## substitutional W on the Ru site in amorphous Ru₄₆W₂₈N₂₆, averaged over sites
RPBE on r2SCAN geometries results
remark: not checked against measurements; a learned potential made the glass; only 2 sites gave a value; sites were chosen for an easy hop of the host's atom
energy barrier for hopping into an adjacent Ru vacancy: 0.99 eV